r2SCAN+rVV10 shifted to the HSE06 gap run on C3H9IN6O in P-1, no. 2 finished: RI (long-wavelength limit) = 1.77, electronic dielectric constant = 3.14, refractive index at 589 nm = 1.81, Δn (long-wavelength limit) = 0.309, optical birefringence at 589 nm = 0.339, Abbe's number = 27
r2SCAN shifted to the HSE06 gap+SOC run on Cs-Rb-Ag-Bi compound CsRbAgBi in P21/m, no. 11 finished: RI (long-wavelength limit) = 2.79, electronic dielectric constant = 7.80, refractive index at 589 nm = 3.90, Δn (long-wavelength limit) = 0.462, optical birefringence at 589 nm = 1.468, direct absorption onset at α = 1 μm⁻¹ = 1.47 eV